Computed values

We ran SOGGA on a neutral vacant N site (VN) (site 5 of 5) in GaAl5N5P (Cm) (36-atom simulation cell, with respect to the elemental phases) (remark: doubtful: it includes the strain energy of another functional's geometry) and found that its formation energy is 4.75 eV.
We ran LDA on the (001) facet of MnAl2Ge (Cmcm) (7.9 Å slab) and found that its work function is 3.77 eV.